DFT results

## orthorhombic PtSi [Pnma], Cd substituting for Si, 1 in 16
DFT (r2SCAN) results
unit-cell parameter a: 5.657 Å
length of lattice vector b: 3.594 Å
lattice parameter c: 6.011 Å
average distance from the impurity site to the 8 nearest atoms: 2.756 Å
relative change in volume per atom: 1.376 %

## Y2SnC(11-20) surface [P63/mmc, No. 194], 9.0 Å thick layer
r2SCAN+SOC results
surface energy γ: 1.26 J/m²